First-principles data

Sr5In2Sn in No. 140 / r2SCAN meta-GGA / EFG Vzz (In) -8.37 ×10²¹ V/m² / quadrupole asymmetry parameter for indium 0.33 / magnitude of the In quadrupole coupling constant 156 MHz / highest nuclear quadrupole resonance frequency of indium 25.8 MHz / EFG Vzz (Sn) -0.63 ×10²¹ V/m² / quadrupole asymmetry parameter for tin 0.00
Ca3Ga2GeSi in No. 44 / r2SCAN meta-GGA / EFG Vzz (Ge) -3.57 ×10²¹ V/m² / quadrupole asymmetry parameter for germanium 0.45 / magnitude of the Ge quadrupole coupling constant 16.9 MHz / highest nuclear quadrupole resonance frequency of germanium 2.77 MHz / EFG Vzz (Si) -1.23 ×10²¹ V/m² / quadrupole asymmetry parameter for silicon 0.86
YAg8 in I4/mmm / r2SCAN meta-GGA / EFG Vzz (Y) -5.83 ×10²¹ V/m² / quadrupole asymmetry parameter for yttrium 0.00
Ba3Nb2O7 in No. 65 / r²SCAN+rVV10 / EFG Vzz (Nb) -3.23 ×10²¹ V/m² / quadrupole asymmetry parameter for niobium 0.82 / magnitude of the Nb quadrupole coupling constant 25.0 MHz / highest nuclear quadrupole resonance frequency of niobium 3.93 MHz
BaPr2In2O7 in P42/mnm / r2SCAN meta-GGA / EFG Vzz (Ba) -13.9 ×10²¹ V/m² / quadrupole asymmetry parameter for barium 0.38 / magnitude of the Ba quadrupole coupling constant 79.5 MHz / highest nuclear quadrupole resonance frequency of barium 40.7 MHz / EFG Vzz (In) 4.45 ×10²¹ V/m² / quadrupole asymmetry parameter for indium 0.48
Ca3O2(SO4) in No. 36 / r2SCAN meta-GGA / EFG Vzz (S) 1.35 ×10²¹ V/m² / quadrupole asymmetry parameter for sulfur 0.13 / magnitude of the S quadrupole coupling constant 2.27 MHz / highest nuclear quadrupole resonance frequency of sulfur 1.14 MHz
Y3Mg3IrPt2 in No. 189 / r2SCAN meta-GGA / EFG Vzz (Y) 1.51 ×10²¹ V/m² / quadrupole asymmetry parameter for yttrium 0.02 / EFG Vzz (Mg) 0.81 ×10²¹ V/m² / quadrupole asymmetry parameter for magnesium 0.76 / magnitude of the Mg quadrupole coupling constant 3.89 MHz / highest nuclear quadrupole resonance frequency of magnesium 1.07 MHz
CsIn2MoF8 in No. 2 / r²SCAN+U / EFG Vzz (Cs) -4.98 ×10²¹ V/m² / quadrupole asymmetry parameter for cesium 0.43 / magnitude of the Cs quadrupole coupling constant 0.413 MHz / highest nuclear quadrupole resonance frequency of cesium 0.087 MHz / EFG Vzz (In) -26.8 ×10²¹ V/m² / quadrupole asymmetry parameter for indium 0.26
Rb2PbI2Br2 in No. 139 / r²SCAN+rVV10 / EFG Vzz (Rb) -1.02 ×10²¹ V/m² / quadrupole asymmetry parameter for rubidium 0.00 / magnitude of the Rb quadrupole coupling constant 3.30 MHz / highest nuclear quadrupole resonance frequency of rubidium 1.65 MHz / EFG Vzz (Pb) -9.50 ×10²¹ V/m² / quadrupole asymmetry parameter for lead 0.00
NaYNiWO6 in P21 / r²SCAN+U / EFG Vzz (Na) -0.72 ×10²¹ V/m² / quadrupole asymmetry parameter for sodium 0.70 / magnitude of the Na quadrupole coupling constant 1.80 MHz / highest nuclear quadrupole resonance frequency of sodium 0.973 MHz / EFG Vzz (Y) -5.77 ×10²¹ V/m² / quadrupole asymmetry parameter for yttrium 0.36
Ba2RhZn in No. 194 / r²SCAN+rVV10 / EFG Vzz (Ba) -1.95 ×10²¹ V/m² / quadrupole asymmetry parameter for barium 0.00 / magnitude of the Ba quadrupole coupling constant 11.1 MHz / highest nuclear quadrupole resonance frequency of barium 5.55 MHz / EFG Vzz (Rh) 6.47 ×10²¹ V/m² / quadrupole asymmetry parameter for rhodium 0.00
kiddcreekite (Cu6SnWS8) / r2SCAN meta-GGA / EFG Vzz (Cu) 6.50 ×10²¹ V/m² / quadrupole asymmetry parameter for copper 0.88 / magnitude of the Cu quadrupole coupling constant 34.6 MHz / highest nuclear quadrupole resonance frequency of copper 19.4 MHz / EFG Vzz (Sn) 0.00 ×10²¹ V/m² / EFG Vzz (W) 0.00 ×10²¹ V/m²
Ce6TaO12 in No. 148 / r²SCAN+U / EFG Vzz (Ta) 21.6 ×10²¹ V/m² / quadrupole asymmetry parameter for tantalum 0.00 / magnitude of the Ta quadrupole coupling constant 1657 MHz / highest nuclear quadrupole resonance frequency of tantalum 355 MHz
Rb3TiBr6 in No. 14 / r²SCAN+U+rVV10 / EFG Vzz (Ti) 8.43 ×10²¹ V/m² / quadrupole asymmetry parameter for titanium 0.16 / magnitude of the Ti quadrupole coupling constant 50.4 MHz / highest nuclear quadrupole resonance frequency of titanium 10.8 MHz
Sr2YHfO6 in No. 14 / r2SCAN meta-GGA / EFG Vzz (Sr) -4.16 ×10²¹ V/m² / quadrupole asymmetry parameter for strontium 0.08 / magnitude of the Sr quadrupole coupling constant 30.7 MHz / highest nuclear quadrupole resonance frequency of strontium 5.12 MHz / EFG Vzz (Y) 2.78 ×10²¹ V/m² / quadrupole asymmetry parameter for yttrium 0.69
GdRh2B2C in I4/mmm / r2SCAN meta-GGA / EFG Vzz (B) -1.49 ×10²¹ V/m² / quadrupole asymmetry parameter for boron 0.00 / magnitude of the B quadrupole coupling constant 1.46 MHz / highest nuclear quadrupole resonance frequency of boron 0.730 MHz / EFG Vzz (C) -2.71 ×10²¹ V/m² / quadrupole asymmetry parameter for carbon 0.00
SrAu2In2 in Pnma / r2SCAN meta-GGA / EFG Vzz (Sr) 2.09 ×10²¹ V/m² / quadrupole asymmetry parameter for strontium 0.15 / magnitude of the Sr quadrupole coupling constant 15.4 MHz / highest nuclear quadrupole resonance frequency of strontium 2.56 MHz
SiTe (silicon monotelluride) in No. 36 / r²SCAN+rVV10 / EFG Vzz (Si) -3.07 ×10²¹ V/m² / quadrupole asymmetry parameter for silicon 0.62 / EFG Vzz (Te) -58.2 ×10²¹ V/m² / quadrupole asymmetry parameter for tellurium 0.39
TiV4Cr in No. 123 / r2SCAN meta-GGA / EFG Vzz (Ti) -0.11 ×10²¹ V/m² / quadrupole asymmetry parameter for titanium 0.00 / magnitude of the Ti quadrupole coupling constant 0.659 MHz / highest nuclear quadrupole resonance frequency of titanium 0.141 MHz / EFG Vzz (Cr) -2.15 ×10²¹ V/m² / quadrupole asymmetry parameter for chromium 0.00
Rb2PbNpS4 in No. 10 / r²SCAN+rVV10 / EFG Vzz (Pb) 3.61 ×10²¹ V/m² / quadrupole asymmetry parameter for lead 0.13
FeAl2O4 in Imma / r²SCAN+U / EFG Vzz (Fe) 17.1 ×10²¹ V/m² / quadrupole asymmetry parameter for iron 0.59
Rb2BeBr4 in No. 11 / r²SCAN+rVV10 / EFG Vzz (Be) 0.095 ×10²¹ V/m² / quadrupole asymmetry parameter for beryllium 0.39 / magnitude of the Be quadrupole coupling constant 0.122 MHz / highest nuclear quadrupole resonance frequency of beryllium 0.063 MHz
MgAg5Ga6 in C2/m / r2SCAN meta-GGA / EFG Vzz (Mg) -0.70 ×10²¹ V/m² / quadrupole asymmetry parameter for magnesium 0.38 / magnitude of the Mg quadrupole coupling constant 3.39 MHz / highest nuclear quadrupole resonance frequency of magnesium 0.991 MHz
La2Fe3Ni in R-3m / r2SCAN meta-GGA / EFG Vzz (La) -9.27 ×10²¹ V/m² / quadrupole asymmetry parameter for lanthanum 0.00 / magnitude of the La quadrupole coupling constant 46.2 MHz / highest nuclear quadrupole resonance frequency of lanthanum 9.90 MHz / EFG Vzz (Ni) -1.81 ×10²¹ V/m² / quadrupole asymmetry parameter for nickel 0.00
TlCaInCl6 in P-31c / r²SCAN+rVV10 / EFG Vzz (Tl) -1.23 ×10²¹ V/m² / quadrupole asymmetry parameter for thallium 0.00 / EFG Vzz (Ca) 0.76 ×10²¹ V/m² / quadrupole asymmetry parameter for calcium 0.00 / magnitude of the Ca quadrupole coupling constant 0.752 MHz / highest nuclear quadrupole resonance frequency of calcium 0.161 MHz
Ba2Ag3In4Sn in No. 115 / r2SCAN meta-GGA / EFG Vzz (Ba) -3.91 ×10²¹ V/m² / quadrupole asymmetry parameter for barium 0.86 / magnitude of the Ba quadrupole coupling constant 22.3 MHz / highest nuclear quadrupole resonance frequency of barium 12.4 MHz / EFG Vzz (Sn) -9.98 ×10²¹ V/m² / quadrupole asymmetry parameter for tin 0.00
Y2CuAg in No. 123 / r2SCAN meta-GGA / EFG Vzz (Y) 0.60 ×10²¹ V/m² / quadrupole asymmetry parameter for yttrium 0.94 / EFG Vzz (Cu) -0.17 ×10²¹ V/m² / quadrupole asymmetry parameter for copper 0.00 / magnitude of the Cu quadrupole coupling constant 0.910 MHz / highest nuclear quadrupole resonance frequency of copper 0.455 MHz
MnRhPdSn in I-4m2 / r2SCAN meta-GGA / EFG Vzz (Pd) -1.84 ×10²¹ V/m² / quadrupole asymmetry parameter for palladium 0.44 / magnitude of the Pd quadrupole coupling constant 29.4 MHz / highest nuclear quadrupole resonance frequency of palladium 8.52 MHz / EFG Vzz (Sn) 1.23 ×10²¹ V/m² / quadrupole asymmetry parameter for tin 0.00
Rb2CoF6 in No. 225 / r²SCAN+U / EFG Vzz (Rb) 0.33 ×10²¹ V/m² / quadrupole asymmetry parameter for rubidium 0.00 / magnitude of the Rb quadrupole coupling constant 1.05 MHz / highest nuclear quadrupole resonance frequency of rubidium 0.525 MHz / EFG Vzz (Co) 14.7 ×10²¹ V/m² / quadrupole asymmetry parameter for cobalt 0.00
LaTi4Se8 in No. 166 / r2SCAN meta-GGA / EFG Vzz (La) -7.26 ×10²¹ V/m² / quadrupole asymmetry parameter for lanthanum 0.00 / magnitude of the La quadrupole coupling constant 36.2 MHz / highest nuclear quadrupole resonance frequency of lanthanum 7.75 MHz
Ti2VSn in No. 40 / r2SCAN meta-GGA / EFG Vzz (V) -1.01 ×10²¹ V/m² / quadrupole asymmetry parameter for vanadium 0.88 / magnitude of the V quadrupole coupling constant 1.27 MHz / highest nuclear quadrupole resonance frequency of vanadium 0.250 MHz / EFG Vzz (Sn) 2.67 ×10²¹ V/m² / quadrupole asymmetry parameter for tin 0.05
Sr3SiH2 in Cmcm / r²SCAN+rVV10 / EFG Vzz (Si) -2.48 ×10²¹ V/m² / quadrupole asymmetry parameter for silicon 0.33 / EFG Vzz (H) -0.07 ×10²¹ V/m² / quadrupole asymmetry parameter for hydrogen 0.32 / magnitude of the H quadrupole coupling constant 0.0048 MHz / highest nuclear quadrupole resonance frequency of hydrogen 0.004 MHz